Q: What does r2SCAN give for ScPd4Sb in C2/m?
A: The volume per atom is 16.5 Å3/atom.

Q: What does r2SCAN+U+rVV10 give for TlCrBr3 in Pm-3m?
A: The net magnetic moment μ is 0.80 μ_B/atom.